compound, space group, functional, GH [GPa], Young's modulus (Voigt–Reuss–Hill average) [GPa], Poisson's ratio (Hill), longitudinal sound speed in the polycrystalline material [km s⁻¹], shear sound speed (polycrystalline) [km s⁻¹], elastic Debye temperature θD [K]
Na2MnSnSTe3, Cm, PET-OMat-S (machine-learned potential), 6.63, 17.91, 0.351, 2.649, 1.269, 133.8